DFT results

With DFT-r2SCAN, we obtain for tetragonal WO3 [P4/ncc, No. 130] a structural energy difference relative to the P-421m form of -0.11 meV atom⁻¹.